At the r²SCAN level, Os on Si's site in β-Si3N4 (P63/m) (net spin 1 μB at charge -3 and 2 μB at charge -4) (remark: one charge is never the lowest (negative U); the spin is unsure; an unsure charge correction; such energies were too low in their lab check) shows a vertical photoionization energy (electron release from charge -4) of 1.75 eV and a vertical emission energy if radiative (hole capture at charge -4) of 3.24 eV. At the r²SCAN level, Ge on Zr's site in monoclinic ZrO2 (P21/c) (net spin 1 μB at charge -1 and 0 μB at charge -2) (remark: one charge is never the lowest (negative U); the host also self-traps holes; such barriers missed their lab check, and real ones can be far lower) shows a classical capture barrier from the configuration-coordinate curves (hole capture at charge -2) of 0.91 eV and a Marcus capture barrier (hole capture at charge -2) of 0.81 eV. According to TASK on r²SCAN geometries, 0.463 at.% In-substituted Ge (Fd-3m, impurity density 2.0×10²⁰ cm⁻³) (periodically doped with neutral impurities, r2SCAN cell parameters from before doping, excluding SOC, CB edge read at the L point) (remark: the same calculation in HSE06 missed its lab check) has a rise of the absorption edge of 0.297 eV, an optical effective mass of the holes of 0.243 m_e and a unscreened plasma energy of 1.07 eV. At the one-shot HSE06 on r²SCAN+rVV10 orbitals and geometries level, an unsupported (110) nanosheet comprising 8 cationic layers of m-HfO2 (P21/c) (1x2 slab supercell without adsorbates) (remark: not checked against measurements) shows a surface energy (mean of both faces) of 1.51 J/m2 and an energy relative to the bulk monoclinic (P21/c) phase of 446.1 meV per cation. At the LAK + Boltzmann transport with a constant mean free path level, orthorhombic NbNiGe (niobium nickel germanide) (Pnma) (relaxed using the r2SCAN functional, b the shortest axis and c the longest) (remark: the same calculation in r2SCAN missed its lab check; so anisotropic that a polycrystal's value can lie far from the mean) shows an apparent carrier density from the size of the mean Hall coefficient at 295 K of 8.12 ×10²² cm⁻³ and a Hall mobility at 295 K per nm of mean free path of 0.396 cm²/(V s). According to ωB97M-V//ωB97X-D3(BJ), gaseous CrF3 (name: chromium trifluoride) has a ground-state spin multiplicity of 4. At the r²SCAN level, S substituting for Al at the Σ3 (111)[1-10] symmetric tilt grain boundary in NiAl with the CsCl structure (substitutional at the most open Al site, one solute per 0.57 nm²) (remark: not checked against measurements) shows a segregation energy from a substitutional site in bulk NiAl (negative if bound) of -0.61 eV. According to r²SCAN, an In atom (bonded to 6 O; 2.59 Å from the defect) at interstitial H (charge -1; as a hydroxyl; nearest metals In at 2.6 Å, In at 2.7 Å, Ga at 2.8 Å, In at 2.8 Å and In at 3.0 Å) in amorphous InGaZnO4 (cooled at 270 K/ps) (remark: not checked against measurements; a learned potential made the glass; metals trap two of the electrons, and in HSE06 such forms are almost never as stable as charge +1; includes a lasting rearrangement of the glass; without the cell's charged background, about 0.2 eV higher per unit of positive charge; with the core hole its sign may differ) has an initial-state In 1s binding-energy shift (relative to its element's mean in the defect-free film) of 0.10 eV and an initial-state In 1s binding-energy shift (relative to the same atom without the defect) of 0.59 eV. At the RPBE level, dangling bond on a silicon atom with two nitrogen and one oxygen nearest neighbors, in the vicinity of the Si2N2O/Si(001) interface (3.5 Å into the amorphous Si2N2O from interface 1, total charge 0, reaction: Si• + H2O → Si-OH + H) (remark: one path at one site in one model; the released atom ends up bonded, not free; not checked against measurements) shows a forward barrier of 1.11 eV, a reverse barrier of 1.16 eV and a reaction energy (final less initial state) of -0.05 eV. According to harmonic transition-state theory on optB88-vdW//rev-vdW-DF2, the elementary step Mo(CH2CHCHCH2)2* + O* → Mo(CH2CHCHCH2)(CH2CHCCH2)* + OH* on Mo(110) (remark: the same calculation in rev-vdW-DF2 missed its lab check on barriers; the barrier may be far too high, as the path may not begin at the reactant's lowest pose) has a log10 of the forward rate constant in s⁻¹ (200 °C, per site at unit coverages) of -4.4, a log10 of the forward rate constant in s⁻¹ (300 °C, per site at unit coverages) of -1.3, a log10 of the forward rate constant in s⁻¹ (400 °C, per site at unit coverages) of 0.9 and a log10 of the backward rate constant in s⁻¹ (300 °C, per site at unit coverages) of 6.3. According to transition-state theory on HSE06-D3(BJ)//r²SCAN+rVV10, the reaction O-[C3H9Si]* + Ru(dmpd)2 → O-Ru(dmpd)* + [C3H9Si]dmpd (Ru(dmpd)2 = bis(2,4-dimethylpentadienyl)ruthenium) at a full inhibitor layer of (dimethylamino)trimethylsilane (bound by SiMe3(NMe2) + H* → SiC3H9* + C2H7N; 0.7 per nm²) on amorphous SiO2 with a methylated surface, used as a model of SiOCH, having 2.8 Si-CH3 and 1.4 OH per square nanometer (lateral cell area 1.45 nm², under 10 Pa of gas) (remark: not checked against measurements; from a constrained structure, not a true saddle; one patch of a glass that a learned potential made; the slab may have a lower form; with estimated vibrations) has a log10 of the rate constant of the reaction from the adsorbed state in s⁻¹ (250 °C) of -15.3. According to rev-vdW-DF2, a layer of atomic N on the Ir(111) surface (N at a coverage of 10.3 × 10¹⁸ atoms m⁻²) (remark: this method missed its lab check on pure metals; metastable, as a structure with two adatoms bonded lies lower) has a mean adsorption energy per N atom (N taken from gaseous NH3 minus 3/2 H2, negative if exothermic) of 1.19 eV. According to transition-state theory on r²SCAN+rVV10, the reaction HfI4 → HfI3* + I* (opening one of the surface's Si-Si bonds) on Si(100)-(2×1), with one H on each dimer atom (1.18 nm² cell, gas at 10 Pa) (remark: this method missed its lab check on sticking probabilities; a lower path may exist; with estimated vibrations) has a log10 of the prefactor of the reaction from the adsorbed state in s⁻¹ (250 °C) of 12.1 and a log10 of the rate constant of the reaction from the adsorbed state in s⁻¹ (250 °C) of -10.9. According to harmonic transition-state theory on optB88-vdW//rev-vdW-DF2, the elementary step SiF3CH3* → SiF2CH3* + F* on Si-terminated MoSi2(112) (tetragonal phase) at an initial F* coverage of 14.5 nm⁻² (slab cell with a surface area of 1.24 nm²) (remark: the same calculation in rev-vdW-DF2 missed its lab check on clean surfaces' barriers; the surface itself rearranges; the layer rearranges into a lower form than its reference; an adsorbed state may be short-lived; the layer has a lower arrangement that the search missed; counts from the reactant's rearranged layer; the top may be too high, as its layer is in a higher form than the reactant's; may include a further rebuilding of the surface) has a log10 of the forward rate constant in s⁻¹ (200 °C) of -14.5, a log10 of the forward rate constant in s⁻¹ (300 °C) of -9.9 and a log10 of the forward rate constant in s⁻¹ (400 °C) of -6.6. At the r²SCAN-D4//ωB97X-D3(BJ) level, the removal of FCO from gaseous C2F5COF to leave C2F5 (parent molecule: pentafluoropropionyl fluoride) (remark: not checked against measurements) shows a bond dissociation energy at 0 K of 3.42 eV. At the HSE06 (relaxed in HSE06) level, fluorine substituting for oxygen in amorphous indium gallium zinc oxide (In:Ga:Zn = 1:3:6) (O site with nearest neighbors before doping at 1.92 and 1.97 Å (Zn), 2.03 Å (Ga) and 2.23 Å (In), EC − EF = 0, energies referred to ½F2 and ½O2) (remark: a learned potential made the glass; not checked against measurements; one site in one model; the ion has left its site, so it's more like an interstitial near a neutral vacancy) shows a formation energy (charge -1) of 0.26 eV. According to TASK on r²SCAN geometries, heavily doped InP (F-43m) with 1.56% substitution of P by S ([S] = 3.1×10²⁰ cm⁻³) (periodic doping, neutral charge state, lattice vectors held at pristine r2SCAN+rVV10 values, SOC off) (remark: the same calculation in HSE06 missed its lab check; the sampled k-points may miss some valleys) has an optical effective mass of the electrons of 0.258 m_e and a unscreened plasma energy of 1.28 eV. According to r²SCAN with semicore states, a Zn atom (bonded to 4 O at 1.94 to 2.02 Å) in non-crystalline In-Zn oxide of metal composition In:Zn = 1:3 (defect-free, melt-quenched sample 1) (remark: such values missed their lab check; a learned potential made the glass) has a quadrupole coupling C_Q of ⁶⁷Zn of 16.4 MHz. According to PBE0-D3(BJ)/SMD//B3LYP-D4, the aqueous cleavage of the Ta-O bond of TaO(OH)2-OTaO(OH)2 (a cluster model of Ta2O5) by HF (3 further explicit waters, etchant at 1 mol/L, a path on which the metal first binds the new group) (remark: this method missed its lab check; includes the metal's uptake of water; the metal may hold too few waters; forms with a further bridge, which can be much lower, were left out) has a Gibbs energy of the product complex relative to the separated reactants (25 °C) of -64.7 kJ/mol. At the r²SCAN+rVV10 level, the reaction C3H7O* + H2 → iPrOH + H* at a full inhibitor layer of isopropanol (bound by iPrOH + OH* → C3H7O* + H2O; 3.6 per nm²) on a-Al2O3 (7.2 OH/nm²) (in-plane cell area 1.11 nm²) (remark: one patch of a glass that a learned potential made; the slab has a lower form) shows a length of the new H-Al bond in the product of 1.71 Å. According to PBE0-D3(BJ)//ωB97X-D3(BJ), the gas-phase ion-pair formation e⁻ + RhCp(CO) → RhCp⁻ + CO⁺ + e⁻ (remark: not checked against measurements; a ground state's spin is unsure) has a thermochemical threshold energy at 0 K of 15.37 eV. At the RPBE on rescaled PBEsol geometries level, the [1-10] step on the (110) surface of cubic Ta (tantalum) (Im-3m) (no reconstruction, monolayer-high, from the (9 9 -2) vicinal surface with 14.8 Å wide terraces) (remark: the same calculation in r2SCAN+rVV10 missed its lab check) shows a step formation energy per period of 794 meV and a step formation energy per length of 168.1 meV/Å. According to r²SCAN+rVV10, the tetragonal (P42/nmc) phase of HfO2 doped with Y on 12.5% of cation sites, with 3.12% of the O sites vacant for charge compensation (on a (111) polar-phase template at 0% epitaxial strain, in its own energetically favored orientation, one Hf28Y4O62 quasirandom configuration) (remark: the tetragonal cell is distorted, and is tetragonal only on average) has a volume per cation site of 33.50 Å³ and a mean in-plane stress (positive if tensile) of 1.3 GPa. According to r²SCAN, a Ga atom (neighbours O at 1.81, 1.86, 1.86 and 1.88 Å; nearest metal In at 3.02 Å; 4.84 Å from the defect) at an O vacancy holding two H (charge +1; as H2; the missing O was bonded to 1 In, 2 Ga and 1 Zn; nearest metals Ga at 2.1 Å, Ga at 2.3 Å, In at 2.4 Å, Zn at 2.8 Å and Ga at 3.4 Å) in amorphous InGaZnO_x (In/Ga/Zn molar ratio 2/3/1) (remark: a learned potential made the glass; this form is never the stable one in HSE06) has a net s spin on the atom (in its PAW sphere) of 0.005 electrons, a net p spin on the atom (in its PAW sphere) of 0.005 electrons and a net d spin on the atom (in its PAW sphere) of 0.001 electrons.